First-principles data

With r2SCAN, we obtain for an O atom (bonded to 2 Ga and 1 Zn; 3.19 Å from the defect) at an O vacancy holding one H (charge -1; as H on metal; the missing O was bonded to 3 Ga and 1 Zn; nearest metals Ga at 1.5 Å, Ga at 1.8 Å, Zn at 2.2 Å, Ga at 2.4 Å and Zn at 3.4 Å) in amorphous In-Ga-Zn oxide (In:Ga:Zn = 1:4:1) (remark: not checked against measurements; a learned potential made the glass; it may ionize in a larger cell; metals trap two of the electrons, and in HSE06 such forms are almost never as stable as charge +1; without the cell's charged background, about 0.2 eV higher per unit of positive charge; with the core hole its sign may differ) an initial-state O 1s binding-energy shift (relative to its element's mean in the defect-free film) of -0.79 eV and an initial-state O 1s binding-energy shift (relative to the same atom without the defect) of 0.03 eV.
Calculations on an O atom (bonded to 2 In and 1 Ga; 3.48 Å from the defect) at an O vacancy (charge 0; the missing O was bonded to 1 In and 2 Ga; nearest metals Ga at 1.5 Å, In at 1.6 Å, Ga at 2.6 Å, Ga at 3.3 Å and In at 3.4 Å) in amorphous indium gallium oxide with an atomic In:Ga ratio of 1:1 with r2SCAN (remark: not checked against measurements; a learned potential made the glass; with the core hole its sign may differ) yield an initial-state O 1s binding-energy shift (relative to its element's mean in the defect-free film) of 0.29 eV and an initial-state O 1s binding-energy shift (relative to the same atom without the defect) of -0.24 eV.
With r2SCAN, we obtain for an O atom (bonded to 3 In and 1 Ga; 3.94 Å from the defect) at interstitial H (charge +1; as a hydroxyl; nearest metals Ga at 2.3 Å, In at 2.7 Å, Ga at 3.1 Å, In at 3.3 Å and Ga at 3.3 Å) in amorphous indium gallium oxide with an atomic In:Ga ratio of 1:2 (remark: not checked against measurements; a learned potential made the glass; without the cell's charged background, about 0.2 eV higher per unit of positive charge; with the core hole its sign may differ) an initial-state O 1s binding-energy shift (relative to its element's mean in the defect-free film) of 0.34 eV and an initial-state O 1s binding-energy shift (relative to the same atom without the defect) of 0.34 eV.
With r2SCAN, we obtain for an O atom (bonded to 2 In and 1 Zn; 2.64 Å from the defect) at an O vacancy (charge +2; the missing O was bonded to 1 In and 3 Zn; nearest metals Zn at 2.2 Å, Zn at 2.2 Å, In at 2.6 Å, Zn at 2.6 Å and Zn at 3.5 Å) in amorphous indium zinc oxide with an atomic In:Zn ratio of 1:3 (remark: not checked against measurements; a learned potential made the glass; without the cell's charged background, about 0.2 eV higher per unit of positive charge; with the core hole its sign may differ) an initial-state O 1s binding-energy shift (relative to its element's mean in the defect-free film) of 0.32 eV and an initial-state O 1s binding-energy shift (relative to the same atom without the defect) of 0.49 eV.
Calculations on an O atom (bonded to 3 In and 1 Zn; 2.88 Å from the defect) at interstitial H (charge -1; as H on metal; nearest metals Ga at 1.9 Å, In at 1.9 Å, Ga at 3.0 Å, Ga at 3.2 Å and Ga at 3.3 Å) in amorphous InGaZnO_x (In/Ga/Zn molar ratio 2/3/1) with r2SCAN (remark: not checked against measurements; a learned potential made the glass; usually not the lowest form at this charge; without the cell's charged background, about 0.2 eV higher per unit of positive charge; with the core hole its sign may differ) yield an initial-state O 1s binding-energy shift (relative to its element's mean in the defect-free film) of -0.07 eV and an initial-state O 1s binding-energy shift (relative to the same atom without the defect) of -0.28 eV.
With r2SCAN, we obtain for an O atom (bonded to 2 In, 1 Ga and 1 Zn; 3.62 Å from the defect) at interstitial H (charge +1; as a hydroxyl; nearest metals In at 2.5 Å, In at 2.6 Å, Ga at 2.6 Å, Zn at 2.7 Å and In at 2.7 Å) in amorphous InGaZnO_x (In/Ga/Zn molar ratio 2/1/3) (remark: not checked against measurements; a learned potential made the glass; without the cell's charged background, about 0.2 eV higher per unit of positive charge; with the core hole its sign may differ) an initial-state O 1s binding-energy shift (relative to its element's mean in the defect-free film) of -0.05 eV and an initial-state O 1s binding-energy shift (relative to the same atom without the defect) of -0.10 eV.
Calculations on an O atom (bonded to 2 Ga and 1 Zn; 2.52 Å from the defect) at an O vacancy (charge +2; the missing O was bonded to 1 Ga and 2 Zn; nearest metals Zn at 2.1 Å, Zn at 2.1 Å, Ga at 2.5 Å, Zn at 2.9 Å and Zn at 3.3 Å) in amorphous Ga-Zn oxide (Ga:Zn = 1:2) with r2SCAN (remark: not checked against measurements; a learned potential made the glass; includes a lasting rearrangement of the glass; without the cell's charged background, about 0.2 eV higher per unit of positive charge; with the core hole its sign may differ) yield an initial-state O 1s binding-energy shift (relative to its element's mean in the defect-free film) of 0.62 eV and an initial-state O 1s binding-energy shift (relative to the same atom without the defect) of 0.82 eV.
Calculations on an O atom (bonded to 3 In; 3.55 Å from the defect) at an O vacancy holding one H (charge +1; as H on metal; the missing O was bonded to 4 In; nearest metals In at 1.9 Å, In at 2.3 Å, In at 2.6 Å, In at 2.8 Å and In at 3.3 Å) in amorphous indium gallium oxide with an atomic In:Ga ratio of 3:1 with r2SCAN (remark: not checked against measurements; a learned potential made the glass; without the cell's charged background, about 0.2 eV higher per unit of positive charge; with the core hole its sign may differ) yield an initial-state O 1s binding-energy shift (relative to its element's mean in the defect-free film) of 0.19 eV and an initial-state O 1s binding-energy shift (relative to the same atom without the defect) of 0.17 eV.
Calculations on an O atom (bonded to 3 In and 1 Ga; 3.12 Å from the defect) at interstitial H (charge -1; as H on metal; nearest metals In at 1.8 Å, In at 2.2 Å, Ga at 3.0 Å, Zn at 3.6 Å and In at 3.7 Å) in amorphous InGaZnO_x (In/Ga/Zn molar ratio 3/2/1) with r2SCAN (remark: not checked against measurements; a learned potential made the glass; usually not the lowest form at this charge; includes a lasting rearrangement of the glass; without the cell's charged background, about 0.2 eV higher per unit of positive charge; with the core hole its sign may differ) yield an initial-state O 1s binding-energy shift (relative to its element's mean in the defect-free film) of 0.54 eV and an initial-state O 1s binding-energy shift (relative to the same atom without the defect) of 0.27 eV.
Calculations on an O atom (neighbours In at 2.04 Å (which has 5 O), In at 2.15 Å (4 O), In at 2.18 Å (5 O); 3.32 Å from the defect) at an O vacancy holding one H (charge -1; as H on metal; the missing O was bonded to 3 In and 1 Zn; nearest metals In at 1.9 Å, In at 2.1 Å, In at 2.6 Å, Zn at 2.7 Å and In at 2.9 Å) in amorphous indium zinc oxide with an atomic In:Zn ratio of 2:1 with r2SCAN (remark: not checked against measurements; a learned potential made the glass; it may ionize in a larger cell; metals trap two of the electrons, and in HSE06 such forms are almost never as stable as charge +1; without the cell's charged background, about 0.2 eV higher per unit of positive charge; with the core hole its sign may differ) yield an initial-state O 1s binding-energy shift (relative to its element's mean in the defect-free film) of -0.23 eV and an initial-state O 1s binding-energy shift (relative to the same atom without the defect) of -0.76 eV.
With r2SCAN, we obtain for an O atom (bonded to 4 Ga; 3.70 Å from the defect) at an O vacancy (charge +2; the missing O was bonded to 3 Ga; nearest metals Ga at 1.9 Å, Ga at 2.4 Å, Ga at 2.7 Å, Ga at 3.0 Å and Ga at 3.2 Å) in non-crystalline Ga₂O₃ (remark: not checked against measurements; a learned potential made the glass; without the cell's charged background, about 0.2 eV higher per unit of positive charge; with the core hole its sign may differ) an initial-state O 1s binding-energy shift (relative to its element's mean in the defect-free film) of 0.13 eV and an initial-state O 1s binding-energy shift (relative to the same atom without the defect) of 0.09 eV.
Calculations on an O atom (bonded to 2 Ga and 1 Zn; 3.76 Å from the defect) at interstitial H (charge +1; as a hydroxyl; nearest metals Ga at 2.4 Å, Ga at 2.5 Å, Zn at 2.8 Å, Zn at 2.8 Å and Ga at 3.0 Å) in amorphous gallium zinc oxide with an atomic Ga:Zn ratio of 1:1 with r2SCAN (remark: not checked against measurements; a learned potential made the glass; without the cell's charged background, about 0.2 eV higher per unit of positive charge; with the core hole its sign may differ) yield an initial-state O 1s binding-energy shift (relative to its element's mean in the defect-free film) of 0.37 eV and an initial-state O 1s binding-energy shift (relative to the same atom without the defect) of 0.18 eV.